Calculations on SrBiO3 (P21/c) with DFT-r2SCAN yield a shortest distance from Bi to its first shell of neighbours of 2.129 Å and a longest distance from Bi to its first shell of neighbours of 2.332 Å.

With DFT-PBE, we obtain for rhombohedral bismuth iron oxide (R3c) (-3% biaxial strain in the (10-10) plane) (remark: not the ground state; doubtful) a shortest distance from Bi to its first shell of neighbours of 2.361 Å.